Calculated properties

At the r2SCAN level, Ho3NdS6 (P2_1/m) (T/K = 600) shows a median phonon mean free path for heat conduction of 18 nm, a median group velocity of heat-carrying phonons of 2.2 km s⁻¹ and a median relaxation time of heat-carrying phonons of 8.2 ps. At the r2SCAN level, Li3O4Ta (P2/c) shows a per-axis rms displacement of Li atoms from equilibrium at 298 K of 0.123 Å, a per-axis rms displacement of Ta atoms from equilibrium at 298 K of 0.064 Å and a per-axis rms displacement of O atoms from equilibrium at 298 K of 0.078 Å. At the r2SCAN level, paracelsian-type Ga2O8Si2Sr (T/K = 600) shows a median phonon mean free path for heat conduction of 17 nm, a median group velocity of heat-carrying phonons of 2.7 km s⁻¹ and a median relaxation time of heat-carrying phonons of 5.9 ps. At the r2SCAN level, BaP2SrZn (Cmc2_1) shows a slope of the CB edge energy vs. temperature at room temperature in a fixed cell of -0.09 meV/K, a conduction band edge shift due to zero-point motion in a fixed cell of -33 meV and a phonon-induced CBM shift at room temperature in a fixed cell of -52 meV.